Computed values

Compound	Symmetry	System	Theory	Remark	Result	experiment
Al2Ga2P3Sb	R3m	-	MS-B86bl	-	mean electron effective mass 0.15 electron masses	-
C32H22CuN8O4S4	P1	at 2 GPa	rVV10	-	largest spin moment on one atom 0.330 μB	-
RuO2	P42/mnm	+6.75% shear strain between [100] and [001]	TPSS	-	density of states within about 0.2 eV of the Fermi level 0.547 states/eV per atom	-
magnesium titanium nitride (MgTiN2)	R-3m	-	HSE06	-	computed band gap 1.31 eV	-
C4F2InS2	P-1	-	rev-vdW-DF2	-	volume 15.2 Å³ per atom	-
inverse perovskite InNSc3	-	-	r2SCAN	-	bulk modulus 113 GPa	-
Ti3VC2N2	R-3m	-	RPA@r2SCAN	-	formation energy -1.25 eV per atom	-
chromium vanadium tungsten nitride (CrV2WN4)	P-6m2	+3% uniaxial strain along [0001]	r2SCAN	-	density of states within about 0.2 eV of the Fermi level 0.578 states/eV per atom; energy relative to the unstrained cell 18.85 meV/atom; uniaxial stress, positive in tension 22.60 GPa	-
Al3As2In3P4	P3m1	+3% biaxial strain in the (0001) plane	GFN1-xTB (tight binding)	-	energy relative to the unstrained cell 14.62 meV/atom; mean in-plane stress, positive in tension 3.261 GPa	-
silver zinc aluminum selenide (AgZnAlSe3)	Cc	-	HSE06	-	energy relative to the Cm order with 71% unlike pairs -2.542 meV/atom	-
sodium gold cobalt oxide (Na2AuCoO4)	Pm	+1% biaxial strain in the (100) plane	PBEsol	-	longest distance from Na to its first shell of neighbours 2.607 Å; strain normal to the (100) plane -0.196 %	-
thallium iron selenide (TlFeSe2)	C2/m	-	v2-sregTM	not the ground state; doubtful	computed band gap 0.00 eV	band gap = 0.68 eV (electrical conductivity vs temperature)